DFT results

DFT-r2SCAN predicts that In4ScAlAs6 (P3m1) has a mh* (harmonic average over directions) of 0.197 mₑ.

DFT-r2SCAN gives Mg2ZnCd3O6 (Cm) (remark: doubtful) a mh* (harmonic average over directions) of 0.623 mₑ.